Computed values

Within rev-vdW-DF2, MoO3 (Cmcm) (+0.8% biaxial strain in the (100) plane) is found to have a total energy per atom referenced to zero strain of 0.621 meV/atom and an avg. in-plane stress (+ = tension) of 1.407 GPa.